[r2SCAN meta-GGA] ScTi2Ru3 (P-3m1), (11-20) surface: work function = 4.25 eV
[r2SCAN meta-GGA] orthorhombic Y11Fe12C18 (Pmm2, no. 25) (remark: the magnetic order is undecided): net magnetic moment = 0.49 μB/atom
[r2SCAN meta-GGA] pyrochlore Nd2Zr2O7: density = 6.30 g/cm³, energy above competing phases = -27 meV/atom; vs measured: density 6270 kg/m³
[r2SCAN meta-GGA] SmPt2B2C (I4/mmm): bulk modulus = 214 GPa
[r2SCAN meta-GGA] rhombohedral PtCu6 (21-37) (R-3m, no. 166): surface energy = 1.69 J/m2
[r2SCAN meta-GGA] orthorhombic ZnTiO3 (Ima2, no. 46): shear modulus = 57 GPa, Young's modulus = 152 GPa
[r²SCAN with the coupling to phonons] hexagonal Mg2TiB6 (P6/mmm, no. 191), spin-orbit: if heavy: Sommerfeld coefficient γ in r2SCAN, with any correction for spin-orbit coupling = 5.54 mJ/(mol K²)
[r2SCAN meta-GGA] monoclinic MgAl2Ti3O10 (010) (Cm, no. 8): surface energy = 1.10 J/m2
[HSE06, of the electrons alone, at long wavelengths] hexagonal ScNb3O6 (P6322, no. 182): birefringence = 1.170, refractive index = 2.957
[a thermal average over PBEsol's bands (fitted to HSE06's)] BaCu2Se2 (I4/mmm): electrons' conductivity mass on HSE06's bands = 0.360 mₑ
[r2SCAN meta-GGA] orthorhombic KInBi3P (Pnma, no. 62): formation energy = -0.27 eV/atom
[the bands' velocities (r²SCAN, with PBEsol's spin-orbit correction)] tetragonal TaW3N (P4/nmm, no. 129), spin-orbit: if heavy: plasma energy in r2SCAN, with any correction for spin-orbit coupling = 3.96 eV
[r2SCAN meta-GGA] hexagonal Ni3Pt (10-10) (P63/mmc, no. 194): surface energy = 1.95 J/m2
[DFT (PBEsol)] tetragonal Ta3Os (110) (P4/mmm, no. 123): surface energy = 2.98 J/m2
[r²SCAN+rVV10] PbGeTeSe (R3m): density = 7.14 g/cm³, cohesive energy = 3.40 eV/atom
[r2SCAN meta-GGA] orthorhombic NiPdSi2 (Pmc21, no. 26): density = 6.90 g/cm³, energy above competing phases = 29 meV/atom, cohesive energy = 5.00 eV/atom, states at Fermi level = 0.25 per eV per atom
[r2SCAN meta-GGA] tetragonal BN (P42/mnm, no. 136): shear modulus = 328 GPa, Young's modulus = 758 GPa; vs measured: BN (cubic, F-43m): shear modulus 409 GPa (isotropic average); BN (h-BN, P63/mmc): Young's modulus 84 GPa (ceramic, 298 K)
[r2SCAN meta-GGA] rhombohedral KBaTiNbO6 (R3m, no. 160): density = 5.28 g/cm³, energy above competing phases = 6 meV/atom, cohesive energy = 6.19 eV/atom
[HSE06 hybrid DFT] CsRbAl6Ge2Sb4 (Pmn21): net magnetic moment = 0.00 μB/atom
[r2SCAN meta-GGA] monoclinic ZnCo2O4 (111) (P2/m, no. 10), NM calculation: surface energy = 1.09 J/m2
[r2SCAN meta-GGA] Hf5Zr2N2 (C2/m), (10-1) surface: surface energy = 1.86 J/m2
[r2SCAN meta-GGA] monoclinic CoAl(BO3)2 (P2/c, no. 13): electronic permittivity by r2SCAN = 4.62
[r2SCAN meta-GGA] rhombohedral Cs4Zn7Ga3Sb13 (R3c, no. 161): shear modulus = 27 GPa, Young's modulus = 66 GPa
[r²SCAN+rVV10] Cs2Si2Te2Se3 (P213), (100) surface: surface energy = 0.20 J/m2
[r²SCAN+U] trigonal CuBe4O4F (P3m1, no. 156): formation energy = -2.74 eV/atom
[r²SCAN+rVV10] orthorhombic Ag8TlSe (Cmcm, no. 63): density = 9.91 g/cm³, cohesive energy = 3.12 eV/atom, states at Fermi level = 0.246 per eV per atom
[r2SCAN meta-GGA] Cs2HgCd2Te3S (C2), no spin: formation energy = -0.82 eV/atom
[r²SCAN+U] rhombohedral CrRhF6 (R-3, no. 148): density = 4.80 g/cm³, energy above competing phases = 15 meV/atom
[HSE06 hybrid DFT] Tl2BiInSe4 (R-3m): calculated band gap = 0.68 eV
[HSE06 hybrid DFT] tetragonal Tl2SrTe2 (P4/nmm, no. 129): calculated least direct gap = 0.85 eV, calculated band gap with spin-orbit coupling = 0.24 eV
[a learned potential, quasi-harmonic to first order, on a structure that the potential relaxed and DFT didn't] hexagonal ordered Ta0.5Nb0.5N (P-6m2, no. 187): thermal expansion along c at 300 K by a learned potential = 3.4 10⁻⁶/K
[r2SCAN meta-GGA] Pb2Cu3PdO7 (P2/m): net magnetic moment = 0.00 μB/atom